First-principles data

AuAl2 in Fm-3m, interstitial B, most stable site, B taken from α-rhombohedral B by r2SCAN+rVV10 on rescaled r2SCAN geometries (remark: not checked against measurements; the lowest interstitial has a host atom off its site, which may take a high barrier to reach) -> heat of solution without zero-point correction 2.70 eV
ordered Mg0.5Zn0.5Se in P-4m2, Cl-for-Se substitution (Cl_Se), an ordered alloy by r2SCAN+rVV10 with HSE06 band edges (remark: this method missed its lab check) -> highest stable charge state 1 e, lowest stable charge state 0.00 e
zinc-blende GaP in F-43m, O on P's site next to a vacancy of Ga, charge -1, spin 1/2, about C1 symmetry, nucleus: Ga with 4 P at 2.33 to 2.38 Å, 2.33 Å from the atom with the most spin by PBEsol on HSE06 geometries (remark: the isotropic part lacks core polarization) -> ⁶⁹Ga isotropic hyperfine coupling -18.0 MHz, dipolar hyperfine coupling T(⁶⁹Ga) (A∥ = A_iso + 2T) 1.74 MHz
Ge(100)-(2×1) with two H atoms per dimer, one at each end, reacted Cl2 (split into 2 × Cl (on Ge)), coverage 0.78 per nm² by r2SCAN on r2SCAN+rVV10 geometries (remark: other products may be lower) -> vacuum-level shift upon adsorption (vs. the adsorbate-free surface) 0.49 eV
reaction Ir(hfac)(CO)2* → Ir(CO)2* + hfac* on Ir(111) precovered with 7.4 Si per nm², 1.61 nm² cell, hfac: hexafluoroacetylacetonate by optB88-vdW//rev-vdW-DF2 (remark: the same calculation in rev-vdW-DF2 missed its lab check on clean surfaces' barriers; the surface itself rearranges; only an estimate, as no saddle converged) -> reaction barrier measured from the adsorbed reactant 1.60 eV
chlorine diffusion along the CSL heterointerface of Rh(111) and Al-terminated α-phase Al2O3(0001), matched at 3:1 surface cells, rotated by 30°, Al2O3 strained by -2.2% and -2.2% by r²SCAN (remark: this method missed its lab check; an idealized interface; the cell's two interfaces act on each other across the thin layer) -> migration energy of the Cl–vacancy pair on Rh sites along [-101] 2.15 eV, migration energy of the Cl–vacancy pair on Rh sites along [1-21] 2.15 eV
amorphous indium zinc oxide with an atomic In:Zn ratio of 2:1, O atom (bonded to 3 In and 1 Zn; 2.82 Å from the defect) at an O vacancy (charge +2; the missing O was bonded to 3 In and 1 Zn; nearest metals In at 2.0 Å, Zn at 2.4 Å, In at 2.5 Å, In at 2.6 Å and Zn at 3.2 Å) by r²SCAN (remark: not checked against measurements; a learned potential made the glass; without the cell's charged background, about 0.2 eV higher per unit of positive charge; with the core hole its sign may differ) -> initial-state O 1s core-level binding energy shift relative to the O average in the defect-free film 0.07 eV, initial-state oxygen 1s core-electron binding energy minus that of the same atom without the defect 0.33 eV
transition state in the aqueous oxidation of the Si-Sb bond of SiH2(OH)-SbH2 (a cluster model of antimony-doped silicon) by H2SO5, 3 further explicit waters, etchant at 1 mol/L, its parts already together, one-step oxidation; at this point: Si-O forms, Sb-O forms, Si-Sb breaks, O-O breaks and 2 H transfers by B3LYP-D4/C-PCM -> Si–Sb distance to the leaving group 2.612 Å, imaginary frequency magnitude 472 cm-1, forming Si–O bond distance 2.079 Å, angle between the incoming and leaving groups at the reaction center 85 °
gaseous ZrCpH2, name: (cyclopentadienyl)dihydridozirconium by G0W0@ωB97X-D3(BJ)//ωB97X-D3(BJ) (remark: not checked against measurements) -> negative of the energy of occupied level 7 relative to vacuum, counted from the highest, degenerate levels grouped 13.7 eV, negative of the energy of occupied level 8 relative to vacuum, counted from the highest, degenerate levels grouped 14.2 eV, negative of the energy of occupied level 9 relative to vacuum, counted from the highest, degenerate levels grouped 18.0 eV, negative of the energy of occupied level 10 relative to vacuum, counted from the highest, degenerate levels grouped 18.4 eV, negative of the energy of occupied level 11 relative to vacuum, counted from the highest, degenerate levels grouped 23.0 eV, negative of the energy of occupied level 12 relative to vacuum, counted from the highest, degenerate levels grouped 27.3 eV
initially bare Cu(111), then modified (added H: 1.5 per nm²), recoil ejection of CuH from the surface, kick along the outward normal to the group CuH as a whole with ligands that it shared with its neighbours, which has 9 Cu-Cu and 2 H-Cu bonds to the surface and whose Cu lies 0.96 Å below the highest atom, 0.66 nm² cell at 0 K by r2SCAN+rVV10 on r2SCAN geometries (remark: the same calculation in r2SCAN missed its lab check on differences between elements' cohesive energies) -> energy to remove a neutral CuH fragment to infinity without any relaxation 5.13 eV
bare WC(0001), ending in W, ordered monolayer of the phosphonic acid C4H11O3P (R-PO(OH)2 → RPO3H* + ½ H2, R = butyl) by rev-vdW-DF2 (remark: not checked against measurements; a small difference, which magnifies errors) -> ΔE per added molecule (3.42 → 3.90 molecules/nm², ΔE < 0 favorable) -4.0 eV, ΔE per added molecule (3.90 → 4.55 molecules/nm², ΔE < 0 favorable) -4.2 eV
SiGe (F-43m) with V on 6.25% of the Ge sites (1.5×10²¹ cm⁻³), ordered alloy, periodic array of neutral dopants, at the undoped r2SCAN lattice, no spin-orbit coupling by TASK on r2SCAN geometries (remark: not checked against measurements) -> band centre of the majority-spin V d states in the conduction band above the VBM 1.31 eV, bottom of the V d level in the majority-spin channel of the conduction band, relative to the valence band maximum 1.01 eV, top of the majority-spin V d level in the conduction band above the valence band edge 1.66 eV, filling of the majority-spin V d level in the conduction band 0.0 %, V character of the majority spin V d-derived conduction-band level 58 %
aqueous conversion of [Cu(C6H8N3O2)(H2O)4]⁺ (octahedral, doublet, ligand bound by 1 amine N and 1 ring N, protonated at ring N) to [Cu(C6H8N3O2)(H2O)3]⁺ (square pyramidal, doublet, ligand bound by 1 amine N and 1 ring N, protonated at ring N), balanced by liquid water; ligand, in any protonation state: L-histidinate by ωB97M-V/SMD//B3LYP-D4 with no outer waters (remark: not checked against measurements) -> ΔG° at 25 °C 5.3 kJ mol⁻¹
HfO2-on-silicon system with (001) substrate orientation, Si atom (bonded to 2 O at 1.63 to 1.64 Å and 2 Si at 2.33 Å; bonded to the added O; 0.6 Å into the Si from the interface) at a Si dangling bond (backed by two Si and one O) with added OH (charge 0; 0.4 Å into the amorphous HfO2 from the interface) in a stack by PBEsol ΔSCF on HSE06 geometries (remark: atoms' shifts narrowly missed their lab check; one small model of the interface; the frozen core made Si's shifts 12% too large in test molecules) -> Si 2p binding energy shift with respect to the same atom without the defect 0.39 eV, Si 2p chemical shift due to initial-state effects, relative to the same atom in the defect-free system 0.28 eV, final-state (screening) contribution to the Si 2p binding energy shift relative to the same atom in the defect-free structure 0.11 eV
α-cristobalite SiO2(101) with 4.9 single silanols per nm², band of the rock of CH3 bonded to N (mixed with the antisymmetric N-C stretch of CH3 bonded to N; the 4th highest in wavenumber of 4 such; 4 modes per cell) at the reacting site after the step O-H* + SiMe2(NMe2)2 → O-SiMe(NMe2)2* + CH4, 1.6 nm² cell by r2SCAN+rVV10 (remark: such values missed their lab check in r2SCAN+rVV10; the product may have lower forms) -> intensity-weighted mean harmonic frequency 1107 cm-1, harmonic wavenumber ν̃ of the deuterated analogue (D instead of H) 843 cm-1
gas-phase oxidative addition Rh(C2H4)Cp + HBr → RhH(C2H4)CpBr by ωB97X-D3(BJ) -> ΔS_r(T = 298 K, P = 1 bar) -146.6 J/(mol K), vibrational zero-point term in Δ_rH 14.1 kJ mol⁻¹
F on O's site in amorphous Ga-Zn oxide (Ga:Zn = 5:1), mean over 9 sites with 2 Ga around the defect's anion, Fermi level at the conduction band minimum, against ½F2 and ½O2 by HSE06 (remark: a learned potential made the glass; not checked against measurements) -> defect formation energy, q = +1 0.18 eV, defect formation energy, q = -1 0.30 eV
a-Si:H with C_H = 10 at.% (simulation cell: H12Si108), reaction Si-H + CH3OH → Si-OCH3 + H2 of one molecule with one Si-H bond, mean over 3 typical bonds by r2SCAN+rVV10 (remark: barely checked against measurements; a learned potential made the glass; probably about 0.2 eV too low, to judge by coupled cluster on molecules) -> barrier height from the molecule's lowest-energy configuration adjacent to the bond 2.36 eV
the reaction SiI3N(CH3)2* → N(CH3)2* + SiI3* on Si-terminated hexagonal MoSi2(10-11) by harmonic transition-state theory on RPBE//rev-vdW-DF2 (remark: the reactant is unbound in this method, so this means little) -> base-10 logarithm of the forward reaction rate constant in s⁻¹ at 200 °C -4.1, base-10 logarithm of the forward reaction rate constant in s⁻¹ at 300 °C -1.3, base-10 logarithm of the forward reaction rate constant in s⁻¹ at 400 °C 0.8
C in Fd-3m, B on C's site next to S on C's site, charge +1, atom: C with 3 C at 1.53 to 1.54 Å and 1 S at 1.70 Å, 1.7 Å from the defect by HSE06 ΔSCF on r2SCAN geometries (remark: such values missed their lab check; one k-point can split like atoms by about 0.3 eV) -> binding-energy shift of the C 1s photoemission peak from its position in the defect-free material 1.87 eV
amorphous indium gallium oxide with an atomic In:Ga ratio of 3:1, In atom (bonded to 6 O at 2.06 to 2.59 Å), defect-free, quenched sample 7 by HSE06 on r2SCAN geometries (remark: such values missed their lab check, which had only other elements; a learned potential made the glass) -> ¹¹⁵In quadrupolar coupling constant C_Q -257 MHz
bare rutile SnO2(110), ordered monolayer of the thiol C6HF5S (R-SH → RS* + H*, R = pentafluorophenyl, H* on a surface anion), 1.86 molecules per nm², 2 per cell by rev-vdW-DF2 (remark: this kind of calculation missed its lab check; sensitive to the slab's thickness; such tilts were far too large) -> average tail tilt angle from the surface normal 66 °
glassy GeSe2, one CO2 molecule, at one cell's bottleneck, centred 2.13 Å from the nearest atom of the undisturbed glass, closest contact O to Se 2.97 Å by r2SCAN on r2SCAN+rVV10 geometries (remark: not checked against measurements; a learned potential made the glass) -> E_a for permeation (highest transition state on the easiest route through the glass vs. the free gas) 0.58 eV, E_TS − E_min for diffusion (TS: highest point of the easiest path through the glass, min: lowest-energy site) 0.79 eV
V2AlC in P63/mmc, vacancy-assisted Be migration, on Al's site, paired with a vacancy of Al by PBEsol on r2SCAN geometries (remark: not checked against measurements; activation energies built on it missed their lab check) -> migration barrier within the (001) plane 0.83 eV, highest transition-state energy among the impurity hops, referenced to the ground-state impurity–vacancy complex 0.78 eV
Si2CN4 in Aea2, Gd-for-C substitution (Gd_C) by r2SCAN with HSE06 band edges (remark: a further charge may be stable; this method missed its lab check) -> highest stable charge state 3 e, lowest stable charge state -1 e
the reaction CHCHCC* → C2H2* + C2* on Si/Ti-terminated C54-TiSi2(131) (axes a < b < c) by r2SCAN+rVV10//rev-vdW-DF2 (remark: not checked against measurements) -> reaction energy with each species adsorbed separately -0.08 eV
interstitial H in amorphous In-Ga-Zn oxide (In:Ga:Zn = 1:1:4), 156-atom sample no. 4 by DD-PBE0 + transition-state theory with r2SCAN prefactors (remark: a learned potential made the glass; the activation energy is too high, to judge by measurements) -> Arrhenius E_a of defect diffusivity D, charge +1, 100–400 °C 0.94 eV, lg(D_0 / cm² s⁻¹), charge state +1, Arrhenius fit over 100–400 °C -1.9
hexagonal La2O3, Al-for-La substitution adjacent to a Hf-for-La substitution (Al_La–Hf_La), charge -1, C1 symmetry by PBEsol at r2SCAN's lattice -> mean Al–O distance (defect Al to 4 O neighbours) 1.806 Å
fluorinated α-Al2O3(0001), with 15.3 F per nm², ligand transfer F* + Ga(NMe2)3 → NMe2* + GaF(NMe2)2, which hands NMe2 to a top Al atom (originally bonded to 3 O and 3 F), 1.37 nm² cell by RPBE//r2SCAN+rVV10 (remark: r2SCAN+rVV10 missed its lab check on barriers; a surface atom is also pulled from its site; no saddle was found; the product has a lower form) -> reaction barrier with respect to the adsorbed reactant 1.35 eV, max_(i<j) (E_j − E_i) along the reaction path, including desorption 1.85 eV
β-Si3N4(0001) with NH2 at 6.0 × 10¹⁴ cm⁻² and NH at 6.0 × 10¹⁴ cm⁻², reaction N-H* + Sn(tBu)(NMe2)3 → N-Sn(tBu)(NMe2)2* + HNMe2 (first ligand exchange), 1.50 nm² cell by transition-state theory on HSE06-D3(BJ)//r2SCAN+rVV10 with a ωB97M-V cluster correction (remark: r2SCAN+rVV10 missed its lab check on barriers) -> log10(k_f/s⁻¹) at 100 °C starting from the adsorbed pre-reaction complex -4.2, log10(k_f/s⁻¹) at 200 °C starting from the adsorbed pre-reaction complex -0.6, log10(k_f/s⁻¹) at 300 °C starting from the adsorbed pre-reaction complex 1.8, log10(k_f/s⁻¹) at 400 °C starting from the adsorbed pre-reaction complex 3.4
TaN in Fm-3m, cleavage fracture on (111) planes, cut between atomic planes 1.27 Å apart, with Ta outermost on one side and N on the other by r2SCAN+rVV10 on r2SCAN geometries (remark: not checked against measurements; in r2SCAN the structure is unstable, or nearly so, even before it's strained; the slab has begun to turn into another phase) -> rigid W_sep (both faces together, unrelaxed) 6.45 J/m^2
gas-phase formation of Sn(NH2)2Cl2 and HCl from Sn(NH2)Cl3 and NH3 by protonolysis by ωB97X-D3(BJ) -> ΔS_r(T = 298 K, P = 1 bar) -4.5 J/(mol K), vibrational zero-point term in Δ_rH -7.9 kJ mol⁻¹